Simulation summary

With LDA, we obtain for rutile TiO2 with 1 Ti replaced by Ta and 1 O by N in a supercell of 16 formula units (lowest-energy configuration found, relaxed to zero stress, space group Cm, parent rutile axes with a ≤ b) (remark: not checked against measurements) a unit-cell edge length a of 4.566 Å, a cell parameter along the b axis of 4.566 Å, a length of lattice vector c of 2.933 Å, a cell volume divided by the number of formula units of 30.57 Å^3 and a greatest deviation of any interaxial angle from 90° of 0.1 deg. With ωB97M-V//ωB97X-D3(BJ), we obtain for gaseous Cu(nacnac) (name: (N,N'-dimethyl-2,4-pentanediiminato)copper) (remark: not checked against measurements) an IE_ad of 6.65 eV. With rev-vdW-DF2, we obtain for free-standing single layer of 1T-HfS2 with one adsorbed aluminum atom (remark: depends on the cell's size; not checked against measurements) a binding energy of the free neutral atom to the sheet (positive if bound) of 2.53 eV. Calculations on an O atom (bonded to 1 In and 3 Zn; 2.77 Å from the defect) at an O vacancy (charge +2; the missing O was bonded to 2 In, 1 Ga and 1 Zn; nearest metals Ga at 2.0 Å, In at 2.1 Å, In at 2.5 Å, Zn at 2.6 Å and Zn at 3.2 Å) in a-InGaZnO (In:Ga:Zn = 4:2:3) with HSE06 on r2SCAN geometries (remark: such values missed their lab check; a learned potential made the glass) yield an oxygen-17 quadrupolar coupling C_Q of -2.90 MHz. Calculations on the gas-phase reaction ZrCl2(OH)2 → ZrCl(OH)2 + Cl with a collision-limit estimate on ωB97M-V//PBE0-D3(BJ) (remark: not checked against measurements) yield a common logarithm of an upper bound on the high-pressure-limit rate constant in s⁻¹ at 200 °C of -37.5, a common logarithm of an upper bound on the high-pressure-limit rate constant in s⁻¹ at 300 °C of -28.1 and a common logarithm of an upper bound on the high-pressure-limit rate constant in s⁻¹ at 400 °C of -21.5. With LDA, we obtain for P21/c-phase ZrO2 doped with germanium (6.25% of cations) and containing uncompensated oxygen vacancies (3.12% of oxygen sites) (0 GPa, Zr30Ge2O62 quasirandom supercell, single configuration) (remark: not checked against measurements) a one third of the trace of the static dielectric tensor at fixed strain of 20.1, an average high-frequency dielectric constant ε_∞ of 5.44, a smallest principal component of the clamped static dielectric tensor of 17.4, an intermediate principal low-frequency dielectric constant at constant strain, ionic plus electronic of 20.7 and a largest principal static relative permittivity ε^S of 22.1. Calculations on CH3N(C)CH/Ru(0001) with optB88-vdW//rev-vdW-DF2 (remark: the same calculation in rev-vdW-DF2 missed its lab check) yield a formation energy E_f with respect to gaseous CH4, NH3 and H2 of 3.17 eV. Calculations on the removal of one surface atom as NiI2(g) on otherwise bare NiSi(010) slab (Pnma, with b the smallest lattice parameter) carrying 3.5 I adatoms per nm² (lateral cell area of 1.13 nm²) with r2SCAN+rVV10 (remark: not checked against measurements; a rebuilt layer, which a real surface needn't reach; an upper bound; the starting surface has a lower form) yield a removal energy at the easiest site found, with any ligands taken from the surface of 5.13 eV. With HSE06, we obtain for the point defect Al_Hf in HfO4Zr [Pc, No. 7] (polar orthorhombic phase, Hf and Zr in alternate (001) planes, charge 0, spin 1/2, about C1 symmetry, nucleus: O with 2 Hf at 2.01 to 2.23 Å and 1 Zr at 2.17 Å, 2.67 Å from the atom with the most spin) (remark: a lower, rearranged state exists) a ¹⁷O A-tensor eigenvalue of smallest magnitude of -1.40 MHz, an intermediate-magnitude principal value of the ¹⁷O hyperfine tensor of -1.61 MHz, an oxygen-17 hyperfine interaction tensor eigenvalue farthest from zero of -30.6 MHz and a core correction A_1c to the ¹⁷O Fermi-contact hyperfine coupling of 8.09 MHz. With r2SCAN, we obtain for the fcc Al Σ33(554)/[1-10] symmetric tilt boundary (remark: not checked against measurements) an ideal work of separation of 1.49 J/m^2. With r2SCAN+rVV10//rev-vdW-DF2, we obtain for the dissociation of adsorbed CH3N(CH3)CHC(CH2)O into adsorbed CH3N(CH2)CHC(CH2)O and H on Cu(111) (remark: the same calculation in rev-vdW-DF2 missed its lab check) an energy barrier for the surface reaction from the adsorbed initial state of 0.73 eV. With ωB97M-V without VV10//ωB97X-D3(BJ), we obtain for gaseous BCl2(acac) (name: (acetylacetonato)dichloroborane) (remark: not checked against measurements) a static electronic polarizability (α_xx + α_yy + α_zz)/3 of 16.5 Å^3. Calculations on an In atom (bonded to 6 O; 2.89 Å from the defect) at interstitial H (charge -1; as a hydroxyl; nearest metals Ga at 2.5 Å, Ga at 2.6 Å, In at 2.7 Å, In at 2.7 Å and In at 2.8 Å) in a-InGaZnO (In:Ga:Zn = 2:1:1) with r2SCAN (remark: not checked against measurements; a learned potential made the glass; metals trap two of the electrons, and in HSE06 such forms are almost never as stable as charge +1; includes a lasting rearrangement of the glass; without the cell's charged background, about 0.2 eV higher per unit of positive charge; with the core hole its sign may differ) yield an In 1s XPS binding energy shift (initial-state approximation) referenced to the mean of all In sites in the defect-free film of -0.59 eV and a defect-induced initial-state shift in the In 1s binding energy of the same atom of 0.14 eV. With rev-vdW-DF2, we obtain for the band of the bend of SiH bonded to three Si (2 modes per cell) at the reacting site after the step SiHCl3(g) → SiCl3* + H* (at the two atoms of one dimer (bare Si and bare Si)) on bare silicon (001) surface with a 2×1 reconstruction (lateral cell size 2.4 nm²) (remark: not checked against measurements; the product may have lower forms) an IR intensity per cell from the dynamic dipole normal to the surface of 2.5 km/mol. Calculations on the precursor complex for the gas-phase Al(CH3)2Cl + SiF2 → Al(SiClF2)(CH3)2 insertion (spin singlet) with r2SCAN-D4//ωB97X-D3(BJ) (remark: not checked against measurements) yield an enthalpy relative to the separated reactants at 298 K of -85.0 kJ/mol. Calculations on the recoil ejection of NH4 from the surface of β-Si3N4(0001) with 6.0 NH2 and 6.0 NH per nm², then modified (added HCl: 2.7 per nm²) (kick along the outward normal to the group NH4 as a whole, which has no covalent bonds to the surface and whose N lies 1.01 Å below the highest atom, 1.50 nm² cell at 0 K, one trajectory after a recoil of 5.961 eV) with r2SCAN molecular dynamics yield a magnetic moment enclosed by the atom-centred spheres of the NH4 at a simulation time of 6.75 fs of 0.00 μB, a magnetic moment enclosed by the atom-centred spheres of the NH4 at a simulation time of 13.7 fs of 0.00 μB, a magnetic moment enclosed by the atom-centred spheres of the NH4 at a simulation time of 20.83 fs of 0.00 μB, a magnetic moment enclosed by the atom-centred spheres of the NH4 at a simulation time of 28.29 fs of 0.00 μB and a magnetic moment enclosed by the atom-centred spheres of the NH4 at a simulation time of 35.23 fs of 0.00 μB. With r2SCAN-D4/SMD//B3LYP-D4, we obtain for the aqueous oxidation of the Si-H bond of Si(OSiH3)3-H (a cluster model of silicon's native oxide) by peracetic acid with HF (stepwise oxidation mechanism, with 3 additional explicit waters, etchant as a preformed complex at 1 M) (remark: this method missed its lab check; the change with temperature is unreliable) a base-10 logarithm of the per-bond Eyring rate in s⁻¹ at 80 °C and a pre-associated etchant concentration of 1 mol L⁻¹ of 1.4. With HSE06, we obtain for a vacancy of Al in θ-Al2O3 [C2/m] (charge -2, spin 1/2, on the Al site with 4 O at a mean 1.77 Å, about Cs symmetry, nucleus: O with 2 Al at 1.89 to 1.90 Å, with the most spin) a ¹⁷O A_iso of -47.9 MHz, an anisotropic part b of the ¹⁷O hyperfine interaction (A∥ = a_iso + 2b) of -133 MHz, a ¹⁷O quadrupolar coupling constant C_Q of -15.5 MHz, a η of 0.24, a net unpaired spin inside the atomic Voronoi polyhedron of 0.901 electrons and a spin-up minus spin-down s occupation in the atom's PAW sphere of 0.013 electrons. Calculations on layered hexagonal (held flat) GaN with Be on 4.17% of the cation sites and O on 4.17% of the anion sites (stress-free, one quasi-random Ga46Be2N46O2 cell) with r2SCAN+rVV10 yield a mean net Bader charge of Ga of 1.71 e, a mean net Bader charge of Be of 1.75 e, a mean net Bader charge of N of -1.72 e and a mean net Bader charge of O of -1.47 e. Calculations on the aqueous cleavage of the Si-N bond of Si(NHSiH3)2F-NHSiH3 (a cluster model of silicon nitride) by OH⁻ with N(CH3)4⁺ (3 further explicit waters, etchant at 1 mol/L, its parts already together, associative path) with LC-ωPBE-D3(BJ)/SMD//B3LYP-D4 (remark: this method missed its lab check; in ωB97M-V/SMD it lies below a neighboring minimum, so is no barrier from that side) yield a ΔG‡(TS2, H transfer) measured from the separated reactants at 25 °C of 8.7 kJ/mol. With r2SCAN, we obtain for Br5C2La4 [Immm, No. 71] (r2SCAN-relaxed structure, a < b < c) (remark: without dispersion, so weakly bound layers or chains may lie too far apart) an areal ballistic conductance for transport normal to the (111) plane of 0.172 ×10¹⁵ S/m². Calculations on the reaction C6H6 → C6H5* + H* (by C-H scission) on bare molybdenum(110) (lateral cell area: 1.12 nm²) with RPBE//r2SCAN+rVV10 (remark: not checked against measurements) yield a reaction energy from the separated reactants to the adsorbed products of -0.86 eV. Calculations on CCHC(O)CHCC/Rh(211) with r2SCAN+rVV10//rev-vdW-DF2 (remark: the same calculation in rev-vdW-DF2 missed its lab check; the slab's lower magnetic state isn't used) yield a formation energy E_f with respect to gaseous CH4, H2O and H2 of 7.44 eV. With ωB97M-V/SMD//B3LYP-D4, we obtain for the HCl-induced splitting of the Si–N bond in a water-solvated silicon nitride cluster (Si(NHSiH3)3-NH2) (explicit solvation by 3 extra waters, 1 molar etchant in preassociated form, associative channel) (remark: this method missed its lab check) a ΔG of the reactant complex vs. separated reactants (25 °C) of -35.2 kJ/mol, a free energy of the Si–Cl bond-forming transition state TS1 relative to the isolated reactants at 25 °C of 8.1 kJ/mol, a Gibbs free energy of the intermediate (adduct) relative to the separated reactants at 25 °C of -3.4 kJ/mol, a Gibbs energy at 25 °C of the second transition state, where the silicon–nitrogen bond breaks, referenced to infinitely separated reactants of 20.2 kJ/mol and a Gibbs free energy change from the separated reactants to the product complex at 25 °C of -0.7 kJ/mol.